With r2SCAN meta-GGA, we obtain for a B_i center in molybdenum mononitride (Pnma, No. 62) (another low site, B next to 3 N, 1.65 Å from the nearest ideal N site) a closest B-N contact of 1.56 Å.